HSE06 + SOC predicts that free holes in indium oxybromide (InOBr) (space group Pmmn, no. 59) has a S at carrier concentration 1e+18 cm⁻³ and T = 300 K of 578 μV/K, a S at carrier concentration 1e+19 cm⁻³ and T = 300 K of 382 μV/K, a S at carrier concentration 1e+20 cm⁻³ and T = 300 K of 201 μV/K and a S at carrier concentration 1e+21 cm⁻³ and T = 300 K of 85 μV/K.
r²SCAN gives ZrNiGe (space group Pnma) (remark: may be too low, without LO-TO splitting) a highest lattice vibrational frequency of 284 1/cm.